DFT results

- AlN in the NaCl (B1) structure containing 25% calcium and 25% tin on the metal sites, stress-free, one quasi-random Al24Ca12Sn12N48 cell: r²SCAN+rVV10 effective coordination number of aluminum 4.7, mean bond distance of Al to its bonded neighbours 2.027 angstrom, effective coordination number of tin 5.8, mean bond distance of Sn to its bonded neighbours 2.200 angstrom, effective coordination number of calcium 5.7, mean bond distance of Ca to its bonded neighbours 2.373 angstrom
- HfO<sub>2</sub> in the polar orthorhombic Pca2_1 structure with Al replacing 3.12% and Y replacing 3.12% of the cations, charge-balanced by vacancies on 1.56% of the O sites, stress-free, one quasi-random Hf30AlYO63 cell: r²SCAN+rVV10 effective coordination number of aluminum 4.9, mean bond distance of Al to its bonded neighbours 1.882 angstrom, effective coordination number of hafnium 6.6, mean bond distance of Hf to its bonded neighbours 2.126 angstrom, effective coordination number of yttrium 6.8, mean bond distance of Y to its bonded neighbours 2.257 angstrom
- polar o-HfO<sub>2</sub> with 12.5% of the cations replaced by Al and 3.12% of the O sites left vacant as compensation, clamped to the polar phase's (001) plane at 0% biaxial strain, in its own lowest orientation, one quasi-random Hf28Al4O62 cell: r²SCAN+rVV10 effective coordination number of aluminum 5.0, mean bond distance of Al to its bonded neighbours 1.887 angstrom, effective coordination number of hafnium 6.3, mean bond distance of Hf to its bonded neighbours 2.113 angstrom, effective coordination number of oxygen 3.1, mean bond distance of O to its bonded neighbours 2.078 angstrom
- AlN in the flat-layer P6_3/mmc-type hexagonal structure (planarity imposed), with Mg on 8.33% and Zr on 8.33% of cation sites, clamped to the wurtzite phase's (0001) plane at 0% biaxial strain, one quasi-random Al40Mg4Zr4N48 cell: r²SCAN+rVV10 effective coordination number of aluminum 3.5, mean bond distance of Al to its bonded neighbours 1.836 angstrom, effective coordination number of magnesium 4.1, mean bond distance of Mg to its bonded neighbours 1.990 angstrom, effective coordination number of zirconium 4.2, mean bond distance of Zr to its bonded neighbours 2.024 angstrom
- layered hexagonal (held flat) AlN with Sr on 8.33% of the cation sites and Si on 8.33% of the cation sites, stress-free, one quasi-random Al40Sr4Si4N48 cell: r²SCAN+rVV10 effective coordination number of aluminum 4.3, mean bond distance of Al to its bonded neighbours 1.950 angstrom, effective coordination number of strontium 4.9, mean bond distance of Sr to its bonded neighbours 2.304 angstrom, effective coordination number of silicon 4.8, mean bond distance of Si to its bonded neighbours 1.871 angstrom
- antipolar o-Hf<sub>0.75</sub>Zr<sub>0.25</sub>O<sub>2</sub> (Pbca) with 12.5% Al cation substitution compensated by 3.12% vacancies on the O sublattice, stress-free, one quasi-random Hf21Zr7Al4O62 cell: r²SCAN+rVV10 effective coordination number of aluminum 4.8, mean bond distance of Al to its bonded neighbours 1.862 angstrom, effective coordination number of hafnium 6.6, mean bond distance of Hf to its bonded neighbours 2.123 angstrom, effective coordination number of zirconium 6.8, mean bond distance of Zr to its bonded neighbours 2.158 angstrom
- aluminum- and hydrogen-doped tetragonal Hf<sub>0.5</sub>Zr<sub>0.5</sub>O<sub>2</sub> (space group P42/nmc) with Al on 6.25% of the cation sites and H on 3.12% of the anion sites, stress-free, one quasi-random Hf15Zr15Al2O62H2 cell: r²SCAN+rVV10 (remark: the tetragonal cell is distorted, and is tetragonal only on average) effective coordination number of aluminum 4.0, mean bond distance of Al to its bonded neighbours 1.810 angstrom, effective coordination number of hafnium 6.3, mean bond distance of Hf to its bonded neighbours 2.113 angstrom, effective coordination number of zirconium 6.7, mean bond distance of Zr to its bonded neighbours 2.145 angstrom
- AlN in the NaCl (B1) structure containing 8.33% indium and 8.33% lanthanum on the metal sites, stress-free, one quasi-random Al40In4La4N48 cell: r²SCAN+rVV10 effective coordination number of aluminum 5.1, mean bond distance of Al to its bonded neighbours 2.021 angstrom, effective coordination number of lanthanum 5.8, mean bond distance of La to its bonded neighbours 2.397 angstrom, effective coordination number of indium 5.6, mean bond distance of In to its bonded neighbours 2.234 angstrom
- rock salt Al0.75Sc0.25N with Si on 4.17% of the cation sites and C on 4.17% of the anion sites, stress-free, one quasi-random Al34Sc12Si2C2N46 cell: r²SCAN+rVV10 effective coordination number of aluminum 5.8, mean bond distance of Al to its bonded neighbours 2.054 angstrom, effective coordination number of scandium 5.9, mean bond distance of Sc to its bonded neighbours 2.161 angstrom, effective coordination number of silicon 5.0, mean bond distance of Si to its bonded neighbours 1.925 angstrom